Calculations on a Tc interstitial (Tcᵢ) in Si (charge -1, spin 1, about Td symmetry, nucleus: Tc with 10 Si at 2.44 to 2.72 Å, part of the defect and with the most spin) with HSE06 (remark: not checked against measurements; sensitive to the k-mesh) yield a quadrupole coupling eQVzz/h of ⁹⁹Tc of 0.00 MHz.